DFT results

formula & space group & system & method & result \\
\hline
Cu3TaTe2S2 & Cmm2 & (110) surface & HSE06, as a correction to r2SCAN+rVV10 & HSE06 ionization potential 4.72 eV; hybrid-functional (HSE06) electron affinity at the most stable facet 2.87 eV \\
orthorhombic ordered Mg1.5Zn0.5Au & Cmmm & - & r2SCAN meta-GGA & shear modulus 31 GPa; Young's modulus of elasticity 83 GPa \\
Ti3Tc2Pd & P-3m1 & (01-12) surface & r2SCAN meta-GGA & specific surface energy 2.56 J/m2 \\
monoclinic Hg3O5As & P2_1/c & - & r2SCAN meta-GGA & crystallographic density D_x 8.76 g/cm3; formation energy ΔE_cp relative to the most competing phases -8 meV atom⁻¹; crystal binding energy relative to isolated atoms 2.85 eV atom⁻¹ \\
orthorhombic Ir2Si & Pnma & (112) slab & r2SCAN meta-GGA & vacuum work function 4.97 eV \\
Zn2TiO4 & P4322 & - & r2SCAN+rVV10 & E_b (hydrogenic donor) 103.9 meV; orbit radius of a donor electron in the hydrogenic model 3.4 Å; effective static dielectric constant seen by a point charge 21.3 \\
monoclinic ZrHf4C4 & Cm & - & r2SCAN meta-GGA & crystallographic density D_x 11.23 g/cm3; formation energy ΔE_cp relative to the most competing phases 11 meV atom⁻¹; crystal binding energy relative to isolated atoms 7.84 eV atom⁻¹; electronic DOS g(E_F) 0.23 per eV per atom \\
orthorhombic AlTa3 & Cmcm & - & r2SCAN meta-GGA & magnetization M 0.00 μB per atom \\